First-principles data

At the r²SCAN level, tetragonal RuCd2 (space group P4/mmm) (remark: doubtful: the cells may be in different spin or electronic states, so their differences needn't come from the stated change) shows an electronic density of states near the Fermi level (within about 0.2 eV) of 0.549 states/eV per atom and a mean Fermi velocity ⟨vF⟩ of 5.323 10⁵ m/s.